DFT results

r2SCAN+rVV10 predicts that BiIn2Mg in P4/mmm has a quadrupole coupling size (In) of 117 MHz, a highest NQR line (In) of 18.5 MHz, a field gradient Vzz (Bi) of 48.4 ×10²¹ V/m², a field gradient's asymmetry (Bi) of 0.00, a quadrupole coupling size (Bi) of 494 MHz and a highest NQR line (Bi) of 82.3 MHz.